## amorphous InGaZnO4 of low density (5.24 g/cm³), O atom (neighbours Ga at 1.82 Å (which has 4 O), Zn at 1.98 Å (5 O), In at 2.08 Å (5 O)), defect-free, quenched sample 7, 1 eV broadening, energy scale calibrated to ZnO's measured peak
r²SCAN with half a core hole results
remark: such values missed their lab check; a learned potential made the glass
oxygen K-edge photoabsorption onset (defined by σ reaching 0.25 Mb): 531.43 eV
center of mass of the O K-edge XAS spectrum between 528 and 548 eV: 539.05 eV
energy position of peak 1 of 3 in the O K-edge X-ray absorption near-edge structure: 535.1 eV
O K-edge absorption peak energy (2nd of 3 peaks): 537.9 eV
energy of the 3rd of 3 peaks in the O K-edge XAS spectrum: 542.4 eV

## 4H-silicon carbide, defect pair of a vacancy on the Si sublattice and a vanadium atom occupying a Si lattice site, hk configuration on the Si sublattice, M = 0 μB (q = +1) and 1 μB (q = 0), metastable geometry in the +1 charge state
DD-r²SCAN results
remark: the same atoms are lower as another defect; the spin is unsure; may be a broken-symmetry spin state; such values missed their lab check
Eem for electron capture at q = +1 (vertical, if radiative): 2.83 eV
vertical valence-band-to-defect transition energy, initial charge +1: 0.67 eV

## GeO2 on Ge(110), O atom (bonded to 2 Ge at 1.74 to 1.77 Å with an angle of 132°; 3.3 Å from the defect's centre; 0.6 Å into the amorphous GeO2 from the interface) at a Ge dangling bond (backed by three Ge) (charge 0; spin moment 1 μB; 0.9 Å into the Ge from the interface) in a stack
HSE06 ΔSCF results
remark: atoms' shifts narrowly missed their lab check; one small model of the interface; the mean of any spin-split line
O 1s core-electron binding energy shift (ΔCEBE), zeroed at the interior average of the amorphous GeO2 film without the defect: -1.09 eV

## H/Si0.5Ge0.5(100)-(2×1) at a coverage of one H on each dimer atom, etch step (*Ge)2(*SiH)Ge• + CH2F2(g) → (*Ge)2(*SiH)GeF + CH2F(g) (the dangling bond taking F from CH2F2), 1.22 nm² supercell
HSE06-D3(BJ)//r²SCAN+rVV10 results
remark: not checked against measurements; one random arrangement of the alloy
adsorption energy E_ads before reaction (negative = exothermic): -0.18 eV
overall reaction energy (isolated reactants to isolated products): 0.44 eV
reaction energy ΔEr (free reactants to adsorbed products, desorption excluded): 0.23 eV
desorption energy of the gas-phase product: 0.21 eV

## Cl adsorbed on clean Ir(100), coverage 13.6 nm⁻², surface unit cell of 1.18 nm²
r²SCAN+rVV10 results
remark: a rebuilt layer, which a real surface needn't reach
mean Bader charge before the modification, lifted surface Ir bonded to 6 Cl of the added atoms: -0.06 e
mean net Bader charge after modification, lifted surface Ir atoms bonded to 6 added Cl atoms: 1.05 e

## product adduct of the vapor-phase abstraction step WOF4 + SiCl3 → WOF3 + SiCl3F, S = 1/2
PW6B95-D3(BJ)//ωB97X-D3(BJ) results
remark: not checked against measurements; strong spin-orbit coupling is left out
ΔH(298 K) relative to separated reactants: -133.5 kJ mol⁻¹

## amorphous In-Ga mixed oxide with a molar In-to-Ga ratio of 1:2, O atom (neighbours Ga at 1.85 Å (which has 5 O), Ga at 1.91 Å (3 O), In at 2.12 Å (6 O); 2.61 Å from the defect) at an O vacancy holding one H (charge -1; as H on metal; the missing O was bonded to 2 Ga; nearest metals Ga at 1.4 Å, Ga at 1.7 Å, Ga at 2.6 Å, In at 2.9 Å and In at 3.5 Å)
r²SCAN ΔSCF results
remark: not checked against measurements; a learned potential made the glass; metals trap two of the electrons, and in HSE06 such forms are almost never as stable as charge +1; without the cell's charged background, about 0.2 eV higher per unit of positive charge
O 1s chemical shift in binding energy, referenced to the average of all O sites in the defect-free film: -0.46 eV

## (Si, C)-codoped Al0.75Sc0.25N in the layered hexagonal structure (buckling fixed at zero, 4.17% cation and 4.17% anion substitution, respectively), zero pressure, one Al34Sc12Si2C2N46 SQS
r²SCAN+rVV10 results
ECN of Al: 4.5
mean bond length at Al sites: 1.968 Å
ECN of Sc: 4.9
mean bond length at Sc sites: 2.106 Å
ECN of Si: 4.3
mean bond length at Si sites: 1.856 Å

## a shorted capacitor of polar (Pca21) Hf0.5Zr0.5O2 (001) between Si-ended CoSi2(001) electrodes, 8 cation planes thick, ordered alloy, fluorite-type CoSi2 strained to fit the film, abrupt single-domain model, polarization counted from cubic fluorite, with 1 O removed for each outermost cation at its top interface, polarized away from the top interface
PBEsol on r²SCAN+rVV10 geometries results
remark: not checked against measurements; the electrode is strained by up to 5.1%
n-type Schottky barrier shift at the top interface with respect to the stoichiometric case: -0.04 eV

## diamond cubic Si in Fd-3m, Ge on Si's site next to interstitial Cu, charge 0, spin 1/2, about C2v symmetry, nucleus: Cu with 9 Si at 2.42 to 2.76 Å and 1 Ge at 2.79 Å, part of the defect and with the most spin
r²SCAN on HSE06 geometries results
remark: probably depends on the cell's size
∫(ρ↑ − ρ↓) dV over the atom's Voronoi cell: 0.105 electrons

## the reaction TiCp2(NH)* → TiCp2* + NH* on N/Ti-terminated TiN(100)
RPBE//rev-vdW-DF2 results
remark: this method puts whole depositions too far uphill
ΔE_rxn (species adsorbed separately): 1.71 eV

## vacancy-compensated Li-doped Pca2₁ Hf0.5Zr0.5O2, Li on 6.25% of cation sites and vacancies on 4.69% of O sites, zero pressure, one Hf15Zr15Li2O61 SQS
r²SCAN+rVV10 results
remark: the polar phase is strongly distorted
ECN of Li: 4.0
mean bond length at Li sites: 2.028 Å
ECN of Hf: 6.5
mean bond length at Hf sites: 2.116 Å
ECN of Zr: 6.5
mean bond length at Zr sites: 2.140 Å

## one carbon atom introduced into the amorphous Ti35Si22N43 structure, single cell, lowest-energy site, Si neighbors at 1.85, 1.85, 1.86 and 1.88 Å
r2SCAN results
remark: a most stable site has a host atom moved to another place, and a lower one may have been missed; a learned potential made the glass
q_Bader(C): -2.75 e
approximate partial molar volume of carbon (per atom): 5.2 Å^3
change in total magnetic moment of the supercell when C is added: -2.04 μ_B
maximum host-atom displacement (N atom): 3.21 Å

## non-crystalline SiCN hydrogenated to 21 at.% H (cell formula Si46N32C26H28), reaction Si-H + H2 → Si-H + H2 of one molecule with one Si-H bond, r(Si–H) = 1.46 Å, one bond chosen for a low product energy, attacked SiH_1N_2C_1, leaving HSi_1
r²SCAN on r²SCAN+rVV10 geometries results
remark: not checked against measurements; the glass is a bond-switching model; this glass's gap and easiest reactions may be those of defects
initial-state energy (molecule next to the bond) referenced to the free gas and the bare glass: -0.05 eV

## free-standing h-BN monolayer with one B vacancy and one Mn adatom, at 6% biaxial tensile strain
rev-vdW-DF2 on r²SCAN+rVV10 geometries results
remark: the same calculation in r2SCAN+rVV10 missed its lab check
energy at the most stable site relative to an adatom on the pristine sheet: -8.65 eV
energy relative to an adatom on the pristine sheet at the transition state for passing through: -8.63 eV

## hydrolysis of SiH(GeH3)2–OH (a cluster mimicking SiGe) at the Si–O bond promoted by H3PO4(aq), associative pathway, 3 additional explicit waters, etchant concentration 1 mol/L
r²SCAN-D4/SMD//B3LYP-D4 results
remark: this method missed its lab check
ΔG of the reactant complex vs. separated reactants (25 °C): 13.8 kJ mol⁻¹
ΔG_TS1 vs. isolated reactants (Si–O bond making plus 2 H transfers, T = 25 °C): 64.2 kJ mol⁻¹
Gibbs free energy of the intermediate (adduct) relative to the separated reactants at 25 °C: 70.0 kJ mol⁻¹
G_rel of the product complex (25 °C, reference: infinitely separated reactants): 18.8 kJ mol⁻¹